{"compound": "TiCoSi", "space_group": "Pnma", "system": "at 8 GPa", "method": "r²SCAN", "calculated band-gap energy [eV]": 0.00}
{"compound": "TiSn2O6", "space_group": "P-31m", "method": "GW (G0W0@HSE06)", "calculated band-gap energy [eV]": 4.33}
{"compound": "C8H6IN", "space_group": "P-1", "method": "rVV10", "ΔEf [eV atom⁻¹]": -0.05}
{"compound": "AuPdNiGa", "space_group": "Pmmm", "method": "HSE", "remark": "doubtful: it includes the strain energy of another functional's geometry", "ΔEf [eV atom⁻¹]": -0.37}
{"compound": "PbSi5C3Ge3", "space_group": "P3m1", "method": "GGA-PBEsol", "V/N [Å^3/atom]": 15.7}
{"compound": "C3H3ClN2O3", "space_group": "P21/m", "method": "HSE06+D3(BJ)", "effective mass of electrons [m_0]": 3.69}
{"compound": "Ta3Cr7FeAl", "space_group": "P3m1", "method": "r²SCAN", "ρ [g/cm³]": 10.36, "nearest-neighbor distance averaged over all atoms [angstrom]": 2.515, "lattice parameter a [angstrom]": 4.795, "lattice constant c [angstrom]": 7.968, "avg. 1NN shell distance (Cr site) [angstrom]": 2.563}
{"compound": "Ba2GeSe4", "space_group": "P21/m", "method": "r²SCAN", "ΔEf [eV atom⁻¹]": -1.60}
{"compound": "Ruddlesden-Popper Ba4Zr3S10", "space_group": "I4/mmm", "system": "+3% uniaxial strain along [110]", "method": "HSE", "V/N [Å^3/atom]": 26.6}
{"compound": "Ga5Al2As4P3", "space_group": "R3m", "method": "PET-OMAD-S (machine-learned potential)", "C44 [GPa]": 34.76, "Poisson's ratio (Voigt–Reuss–Hill average)": 0.264, "empirical Vickers hardness estimate [GPa]": 5.990, "polycrystalline longitudinal sound velocity [km/s]": 5.328, "polycrystalline shear wave velocity [km/s]": 3.016, "Debye temperature from elastic constants [K]": 358.4}
{"compound": "V4Mo3", "space_group": "I4/mmm", "method": "OFR2", "electronic DOS in a window of about ±0.2 eV centered on the Fermi energy [states/eV per atom]": 1.021}
{"compound": "GaB4As3PSb", "space_group": "P1", "method": "r²SCAN", "lattice parameter a [angstrom]": 5.024, "length of lattice vector b [angstrom]": 6.104, "lattice constant c [angstrom]": 6.117, "ρ [g/cm³]": 5.207, "nearest-neighbor distance averaged over all atoms [angstrom]": 2.089, "shortest Sb nearest-neighbour distance [angstrom]": 2.276}
{"compound": "Y4CdAuZn2", "space_group": "Pmm2", "system": "+2.25% biaxial strain in the (100) plane", "method": "r²SCAN", "electronic DOS in a window of about ±0.2 eV centered on the Fermi energy [states/eV per atom]": 0.744, "strain energy [meV atom⁻¹]": 6.772, "average in-plane stress (tensile positive) [GPa]": 2.132}
{"compound": "V2Pt2Se5Te3", "space_group": "P3m1", "method": "DFT-LDA", "electronic DOS in a window of about ±0.4 eV centered on the Fermi energy [states/eV per atom]": 0.617, "spin polarisation of the electronic states near the Fermi level [%]": 65.28, "largest atomic spin magnetic moment [μB]": 1.589}
{"compound": "CI3F", "space_group": "Pnma", "system": "at 3 GPa", "method": "HSE06+D3(BJ)", "calculated band-gap energy [eV]": 2.60}
{"compound": "TiSi2O6", "space_group": "C2", "method": "r²SCAN", "direction-averaged hole mass mh (harmonic mean) [m_0]": 2.792}